Calculated properties

r2SCAN meta-GGA run on amorphous ternary oxide containing indium and gallium in a mole ratio of 1 to 2, O atom (bonded to 1 In and 2 Ga; 3.59 Å from the defect) at interstitial H (charge -1; as a hydroxyl; nearest metals Ga at 2.3 Å, Ga at 2.4 Å, Ga at 2.6 Å, Ga at 3.0 Å and In at 3.3 Å) (remark: not checked against measurements; a learned potential made the glass; metals trap two of the electrons, and in HSE06 such forms are almost never as stable as charge +1; without the cell's charged background, about 0.2 eV higher per unit of positive charge; with the core hole its sign may differ) finished: O 1s XPS binding energy shift (initial-state approximation) referenced to the mean of all O sites in the defect-free film = 0.12 eV, O 1s BE shift (initial state only, same atom, defective minus pristine) = 0.09 eV